Crystal; Case; Functional; Remark; Result
InGaZnO4 in the amorphous phase; "O atom (bonded to 3 In; to 3 In and 1 Ga without the defect; 3.06 Å from the defect) at an O vacancy (charge +2; the missing O was bonded to 1 In, 1 Ga and 1 Zn; nearest metals Ga at 2.3 Å, In at 2.5 Å, Zn at 2.7 Å, Ga at 2.7 Å and Ga at 3.2 Å)"; LAK on r²SCAN geometries; "such values missed their lab check; a learned potential made the glass"; ¹⁷O NMR quadrupolar coupling parameter C_Q 3.46 MHz
non-crystalline In–Ga–Zn oxide with [In]:[Ga]:[Zn] = 4:2:3; "O atom (bonded to 1 In, 2 Ga and 1 Zn; 3.41 Å from the defect) at an O vacancy (charge +2; the missing O was bonded to 3 In; nearest metals In at 2.3 Å, In at 2.4 Å, In at 2.7 Å, Ga at 3.0 Å and Zn at 3.1 Å)"; HSE06 on r²SCAN geometries; "such values missed their lab check; a learned potential made the glass; includes a lasting rearrangement of the glass"; ¹⁷O NMR quadrupolar coupling parameter C_Q -1.51 MHz
amorphous In-Ga-Zn oxide (In:Ga:Zn = 3:1:2); "O atom (bonded to 3 In; to 4 In without the defect; 3.62 Å from the defect) at an O vacancy (charge 0; the missing O was bonded to 3 In; nearest metals In at 1.8 Å, In at 1.8 Å, In at 2.1 Å, Ga at 3.6 Å and Zn at 3.7 Å)"; r2SCAN; "such values missed their lab check; a learned potential made the glass"; "¹⁷O NMR quadrupolar coupling parameter C_Q 3.06 MHz; asymmetry parameter η of the electric field gradient tensor 0.89"
non-crystalline In–Ga–Zn oxide with [In]:[Ga]:[Zn] = 4:1:1; O atom (bonded to 4 In at 2.07 to 2.20 Å), defect-free quenched configuration #1; r²SCAN with semicore states; "such values missed their lab check; a learned potential made the glass; the sign means little, as η is near 1"; ¹⁷O NMR quadrupolar coupling parameter C_Q -0.99 MHz
non-crystalline In–Ga–Zn oxide with [In]:[Ga]:[Zn] = 2:1:1; "O atom (bonded to 2 In and 1 Ga; 3.75 Å from the defect) at an O vacancy holding two H (charge +2; as one H on metal and a hydroxyl; the missing O was bonded to 1 In, 1 Ga and 2 Zn; nearest metals In at 1.8 Å, Zn at 2.0 Å, Zn at 2.2 Å, Ga at 2.4 Å and Zn at 3.6 Å)"; r2SCAN; "such values missed their lab check; a learned potential made the glass"; "¹⁷O NMR quadrupolar coupling parameter C_Q 5.77 MHz; asymmetry parameter η of the electric field gradient tensor 0.53"
non-crystalline In–Ga–Zn oxide with [In]:[Ga]:[Zn] = 5:1:3; "O atom (bonded to 2 In and 1 Zn; to 3 In and 1 Zn without the defect; 1.63 Å from the defect) at interstitial H (charge +1; as a hydroxyl; nearest metals Zn at 2.3 Å, In at 2.6 Å, In at 2.7 Å, In at 2.8 Å and In at 2.9 Å)"; HSE06 on r²SCAN geometries; "such values missed their lab check; a learned potential made the glass; the sign means little, as η is near 1"; ¹⁷O NMR quadrupolar coupling parameter C_Q 3.51 MHz